Simulation summary

DFT (r2SCAN) run on Pb₂CdSn₂S₅ (lead cadmium tin sulfide) [R3̄m, No. 166], (112̄0) surface plane, thickness t = 4.1 Å finished: mean distance to the nearest neighbour = 2.615 Å, distance between the film's outermost nuclei = 2.318 Å, shortest distance between two atoms = 2.541 Å
DFT (r2SCAN) run on Ba₂SrReO₆ (barium strontium rhenium oxide) [C2/m, No. 12], (010) surface plane, thickness t = 6.0 Å finished: mean distance to the nearest neighbour = 2.097 Å, distance between the film's outermost nuclei = 4.777 Å, shortest distance between two atoms = 1.793 Å
DFT (r2SCAN) run on Ti-Pt-Zn compound Ti₂Pt₃Zn₂ [R3̄m, No. 166], (0001) surface plane, thickness t = 19.9 Å finished: mean distance to the nearest neighbour = 2.564 Å, distance between the film's outermost nuclei = 18.41 Å, shortest distance between two atoms = 2.529 Å
DFT (r2SCAN) run on Mg2LaPd2 [I4/mmm], (100) surface, 6.2 Å film finished: mean distance to the nearest neighbour = 2.745 Å, distance between the film's outermost nuclei = 4.372 Å, shortest distance between two atoms = 2.610 Å
hybrid DFT (HSE06) run on gallium tantalate [C2/m, No. 12], (001) surface plane, thickness t = 12.8 Å finished: mean distance to the nearest neighbour = 1.881 Å, distance between the film's outermost nuclei = 11.14 Å, shortest distance between two atoms = 1.789 Å
DFT (r2SCAN) run on Zr₅C₄ (zirconium carbide) [R3̄m, No. 166], (101̄1) surface plane, thickness t = 11.5 Å finished: mean distance to the nearest neighbour = 2.215 Å, distance between the film's outermost nuclei = 10.45 Å, shortest distance between two atoms = 2.104 Å
DFT (PBEsol) run on Nb2CoNi3 [P63/mmc], (10-10) surface, 12.3 Å film finished: mean distance to the nearest neighbour = 2.452 Å, distance between the film's outermost nuclei = 11.00 Å, shortest distance between two atoms = 2.275 Å
DFT (r2SCAN) run on Sc₃Cu₄Si₂ (scandium copper silicide) [P6̄2m, No. 189], (101̄0) surface plane, thickness t = 16.4 Å finished: mean distance to the nearest neighbour = 2.519 Å, distance between the film's outermost nuclei = 15.44 Å, shortest distance between two atoms = 2.419 Å
hybrid DFT (HSE06) run on BaMnWO6 [P312], (11-20) surface, 10.2 Å film finished: mean distance to the nearest neighbour = 1.912 Å, distance between the film's outermost nuclei = 9.793 Å, shortest distance between two atoms = 1.673 Å
DFT (r2SCAN) run on Ru-Cu-Al compound Ru₃CuAl₂ [P3̄m1, No. 164], (112̄0) surface plane, thickness t = 8.4 Å finished: mean distance to the nearest neighbour = 2.536 Å, distance between the film's outermost nuclei = 6.538 Å, shortest distance between two atoms = 2.516 Å
DFT (r2SCAN) run on Zr3Zn2O [P4132], (001) surface, 3.6 Å film finished: mean distance to the nearest neighbour = 2.269 Å, distance between the film's outermost nuclei = 2.855 Å, shortest distance between two atoms = 2.038 Å
DFT (r2SCAN) run on Ni₄Sr₂GeSi [P3̄m1, No. 164], (101̄0) surface plane, thickness t = 7.0 Å finished: mean distance to the nearest neighbour = 2.455 Å, distance between the film's outermost nuclei = 5.612 Å, shortest distance between two atoms = 2.284 Å
DFT (r2SCAN) run on Hf-Zr-Ag compound HfZrAg₂ [P4mm, No. 99], (110) surface plane, thickness t = 12.1 Å finished: mean distance to the nearest neighbour = 2.854 Å, distance between the film's outermost nuclei = 9.888 Å, shortest distance between two atoms = 2.774 Å
DFT (r2SCAN) run on Nb-Cu compound Nb₅Cu [P4/mmm, No. 123], (101) surface plane, thickness t = 12.4 Å finished: mean distance to the nearest neighbour = 2.718 Å, distance between the film's outermost nuclei = 11.10 Å, shortest distance between two atoms = 2.591 Å
DFT (PBEsol) run on HoTlSe₂ (holmium thallium selenide) [R3̄m, No. 166], (112̄0) surface plane, thickness t = 4.1 Å finished: mean distance to the nearest neighbour = 2.789 Å, distance between the film's outermost nuclei = 2.133 Å, shortest distance between two atoms = 2.698 Å
hybrid DFT (HSE06) run on alumina [P2₁/c, No. 14], (010) surface plane, thickness t = 18.0 Å finished: mean distance to the nearest neighbour = 1.777 Å, distance between the film's outermost nuclei = 16.84 Å, shortest distance between two atoms = 1.672 Å
DFT (r2SCAN) run on Sc₂TeS [P6₃/mmc, No. 194], (112̄0) surface plane, thickness t = 9.5 Å finished: mean distance to the nearest neighbour = 2.590 Å, distance between the film's outermost nuclei = 8.438 Å, shortest distance between two atoms = 2.462 Å
DFT (PBEsol) run on trirutile V₂WO₆, (001) surface plane, thickness t = 4.3 Å finished: mean distance to the nearest neighbour = 1.874 Å, distance between the film's outermost nuclei = 2.678 Å, shortest distance between two atoms = 1.861 Å
DFT (PBEsol) run on Zr-Pd-Au-Zn compound Zr₃PdAu₂Zn₃ [P6̄2m, No. 189], (101̄0) surface plane, thickness t = 12.9 Å finished: mean distance to the nearest neighbour = 2.681 Å, distance between the film's outermost nuclei = 10.88 Å, shortest distance between two atoms = 2.603 Å
DFT (PBEsol) run on Ir-Zn compound Ir₃Zn [P6̄m2, No. 187], (112̄0) surface plane, thickness t = 6.8 Å finished: mean distance to the nearest neighbour = 2.572 Å, distance between the film's outermost nuclei = 5.531 Å, shortest distance between two atoms = 2.552 Å
DFT (r2SCAN) run on barium vanadium sulfide [C222₁, No. 20], (110) surface plane, thickness t = 17.2 Å finished: mean distance to the nearest neighbour = 2.429 Å, distance between the film's outermost nuclei = 16.52 Å, shortest distance between two atoms = 2.109 Å
DFT (r2SCAN) run on Pt-Sn compound Pt₇Sn₃ [C2/m, No. 12], (100) surface plane, thickness t = 15.2 Å finished: mean distance to the nearest neighbour = 2.711 Å, distance between the film's outermost nuclei = 13.64 Å, shortest distance between two atoms = 2.694 Å
DFT (r2SCAN) run on HfMo₂N₃ (hafnium molybdenum nitride) [P6₃22, No. 182], (101̄0) surface plane, thickness t = 8.7 Å finished: mean distance to the nearest neighbour = 2.108 Å, distance between the film's outermost nuclei = 7.310 Å, shortest distance between two atoms = 2.028 Å
DFT (PBEsol) run on Sr-Ni compound Sr₂Ni₃, film with its surfaces parallel to the (100) planes, thickness ~8 Å, Ca replacing the outermost Sr atoms finished: mean distance to the nearest neighbour = 2.572 Å, height between the outermost atoms = 6.615 Å, distance from a replaced site to the nearest atom of the rest of the film = 3.030 Å
hybrid DFT (HSE06) run on Zn₅S₄Te [I4̄, No. 82], (100) surface plane, thickness t = 17.4 Å finished: mean distance to the nearest neighbour = 2.315 Å, distance between the film's outermost nuclei = 17.03 Å, shortest distance between two atoms = 2.138 Å
DFT (r2SCAN) run on ScTi₂N₃ (scandium titanium nitride) [Immm, No. 71], (010) surface plane, thickness t = 8.6 Å finished: mean distance to the nearest neighbour = 2.079 Å, distance between the film's outermost nuclei = 6.536 Å, shortest distance between two atoms = 1.972 Å
DFT (r2SCAN) run on ZrPdSi (zirconium palladium silicide) [P6̄2m, No. 189], (101̄0) surface plane, thickness t = 5.7 Å finished: mean distance to the nearest neighbour = 2.595 Å, distance between the film's outermost nuclei = 4.521 Å, shortest distance between two atoms = 2.525 Å
DFT (r2SCAN) run on RaLi₂SiS₄ [I4̄2m, No. 121], (100) surface plane, thickness t = 13.2 Å finished: mean distance to the nearest neighbour = 2.354 Å, distance between the film's outermost nuclei = 12.53 Å, shortest distance between two atoms = 2.103 Å
DFT (PBEsol) run on Ir-Ni-Cu-Al compound IrNiCuAl, film with its surfaces parallel to the (110) planes, thickness ~8 Å, Pt replacing the outermost Al atoms finished: mean distance to the nearest neighbour = 2.471 Å, height between the outermost atoms = 6.980 Å, distance from a replaced site to the nearest atom of the rest of the film = 2.506 Å
HSE06+D3 run on TiSn₄Se₁₀ (titanium tin selenide) [C2/m, No. 12], 2D form, 2 ML finished: mean distance to the nearest neighbour = 2.650 Å, height between the outermost atoms = 9.550 Å, mean spacing of the layers = 6.340 Å
hybrid DFT (HSE06) run on CdHg₂Zn₂Te₅ (cadmium mercury zinc telluride) [I4̄m2, No. 119], (100) surface plane, thickness t = 6.7 Å finished: mean distance to the nearest neighbour = 2.702 Å, distance between the film's outermost nuclei = 4.995 Å, shortest distance between two atoms = 2.618 Å
DFT (PBEsol) run on Co-In compound CoIn₂ [I4/mcm, No. 140], (101) surface plane, thickness t = 10.5 Å finished: mean distance to the nearest neighbour = 2.568 Å, distance between the film's outermost nuclei = 8.978 Å, shortest distance between two atoms = 2.504 Å